Computed values

Within r²SCAN, cubic Laves phase EuRh2(311) surface (top layer Eu, then 3 Rh and, on the other side, top layer Rh, then Eu) is found to have a surface energy γ̄ (mean of top and bottom surfaces) of 1.61 J/m² and a mean direction-averaged surface stress (tensile positive) of 1.8 N/m.
Ca2CrTaO6(010) surface [P21/c, no. 14] (top layer 2 O, then Ca, from the bulk band edges) was studied in r2SCAN+U, where its ionization potential (IP) equals 5.9 eV.
Within r2SCAN+rVV10, the (10-10) surface of BaCa2P2 [P-3m1] (ending in half a plane of Ba over CaP) is found to have an outward displacement of the outermost Ba atoms relative to the slab centre of -0.31 Å.
In5Bi2Te(001) surface [Cm, no. 8] (top layer 2 Bi, then In and, on the other side, top layer In, then Te) was studied in r2SCAN+rVV10, where its surface energy γ̄ (mean of top and bottom surfaces) equals 0.41 J/m² and its mean direction-averaged surface stress (tensile positive) equals 0.7 N/m.
Within r2SCAN+rVV10 with HSE06 band edges, As in an interstitial position in h-boron nitride is found to have an E(3-/-) - E_VBM of 4.70 eV and an E_CBM - E(3-/-) of 0.82 eV.
Within r²SCAN, strontium magnesium tantalate(01-12) surface [P-3m1, no. 164] (top layer a half-occupied layer of O, then SrTaO) is found to have a surface formation energy of 1.1 J/m².
O vacancy in Mg2Pt3O8 [C2/m] (site 4i at 0.1 0 0.36) was studied in r2SCAN with HSE06 band edges (remark: further charges may be stable), where its number of unpaired electrons per defect of charge 0 equals 0.00 and its number of unpaired electrons per defect of charge -1 equals 1.
Interstitial H in RhAs2 [P21/c] (in the growth that favours it most) was studied in r2SCAN with HSE06 band edges (remark: further charges may be stable), where its formation energy (charge +1, Fermi level at VBM) equals 1.30 eV and its formation energy (charge -1, Fermi level at VBM) equals 2.68 eV.
Hf2TiTe6 [C2/m, no. 12] was studied in r2SCAN+rVV10, where its monolayer work function equals 4.90 eV, its layer thickness between outermost atomic planes equals 3.54 Å, its interlayer spacing in the crystal equals 6.95 Å and its d_min (interlayer, atom to atom) equals 4.10 Å.
A substitutional Al impurity at the Ge site in half-Heusler TiPtGe [F-43m, no. 216] (optimal growth conditions for forming the defect) was studied in r2SCAN with HSE06 band edges, where its formation energy with the Fermi level at midgap equals -0.23 eV.
Within r²SCAN, Sc5Ag4Si6(100) surface [Immm, no. 71] (top layer Sc5Ag4Si6, then Sc5Ag4Si6) is found to have a surface formation energy of 1.6 J/m².
Within r²SCAN, a dilute Bi solute in W [Im-3m] (remark: it replaces W) is found to have a solution energy relative to the elemental solute of 3.93 eV, a dissolution enthalpy under solute-saturated conditions of 3.93 eV, a volume change of 6.3 Å³ per solute atom and a strongest impurity–vacancy binding energy (vacancy on a neighbouring site) of 1.37 eV.